Simulation summary

Task: estimate the r2SCAN+rVV10 result for the band of the N-H stretch of hydrogen-bonded NH bonded to two Si (one mode per cell) at the reacting site after the step Ru(dmbd)(CO)3 → Ru(dmbd)(CO)2* + CO (dmbd = 2,3-dimethylbutadiene) on β-Si3N4(0001) functionalized with NH2 at 6.0/nm² and NH at 6.0/nm² (1.5 nm² per periodic cell) (remark: such values missed their lab check in r2SCAN+rVV10; the product may have lower forms).
Answer: harmonic frequency ω 3522 cm-1 and harmonic wavenumber ν̃ of the deuterated analogue (D instead of H) 2573 cm-1

Task: estimate the HSE06 at r2SCAN's lattice result for a N–Si defect pair (N_O–Si_Hf) in HfO2 [Pca2_1, orthorhombic] (charge +3, at a 3-fold site of O, C1 symmetry, local vibrational mode: the 2nd highest of 2) (remark: its lab check passed, but had no case like this).
Answer: harmonic frequency ω 865 cm-1

Q: What does PBEsol give for the band of the antisymmetric C-H stretch of CH3 bonded to Si (10 modes per cell) at the reacting site after the step O-H* + SiMe3(NMe2) → O-SiMe3* + HNMe2 on α-cristobalite SiO2(101) surface with 2.4 trimethylsiloxy and 2.4 OH groups per nm² (1.6 nm² per periodic cell) (remark: such values missed their lab check in r2SCAN+rVV10; one of several forms of this termination; the product may have lower forms)?
A: The ω_harm (intensity-weighted mean) is 3041 cm-1.

Task: estimate the PBEsol at r2SCAN's lattice result for a Mg–H defect pair (Mg_Ga–H_i) in GaP (charge 0, Cs symmetry, local vibrational mode: the 3rd highest of 6) (remark: the cell may be too small).
Answer: vibrational wavenumber in the harmonic approximation using a cell with 64 sites and a single k point 479 cm-1

Task: estimate the r2SCAN+rVV10 result for the band of the Si-N stretch of NH bonded to Hf and Si (one mode per cell) at the reacting site after the step N-H* + Hf(NEtMe)4 → N-Hf(NEtMe)3* + HNEtMe on Si(100)-(2×1), with one NH2 and one H on each dimer, and every NH2 on the same side of the row (1.2 nm² cell) (remark: the product may have lower forms).
Answer: harmonic frequency ω 857 cm-1

Q: What does r²SCAN give for a B–vacancy defect pair (B_Ga–V_Ga) in GaN (charge -3, C1 symmetry, further mode above the host's phonon bands: the highest of 2 calculated, largest on an N with 3 Ga as neighbours) (remark: the defect has a further local mode, which wasn't calculated; further local modes may be missing)?
A: The harmonic frequency ω is 804 cm-1.

Task: estimate the r2SCAN+rVV10 result for the band of the C-H stretch of CH3 bonded to C (the lower in wavenumber of 2 such; one mode per cell) at the reacting site before the step Et* + H* → C2H6 (earlier: C2H6 dissociates at a bond to H) on clean Rh(111) surface (1.0 nm² per periodic cell) (remark: such values missed their lab check in r2SCAN+rVV10).
Answer: harmonic frequency ω 2760 cm-1, anharmonic frequency (Morse estimate) 2630 cm-1 and harmonic wavenumber ν̃ of the deuterated analogue (D instead of H) 2013 cm-1

Task: estimate the rev-vdW-DF2 result for the band of the symmetric W-O stretch of O bonded to Mo and two W (mixed with the Mo-O stretch of O bonded to Mo and two W; one mode per cell) at the reacting site after the step MoO2Cl2 → MoO2Cl* + Cl* on clean W(110) surface (1.1 nm² per periodic cell) (remark: such values missed their lab check in r2SCAN+rVV10; the product may have lower forms).
Answer: harmonic frequency ω 427 cm-1